Calculated properties

formula  space group  case  functional  volume per atom (PBE) [Å3/atom]  formation energy (DFT-PBE) [eV per atom]
W4MoC5  P-6m2  compare: mixture  DFT (PBE)  10.50  -0.140
rhombohedral Mg3TeSe2  R3m, #160  compare: mixture  DFT (PBE)  29.30  -1.112
eta-phase (Nb3Ni2Si)  -  compare: mixture  DFT (PBE)  14.67  -0.409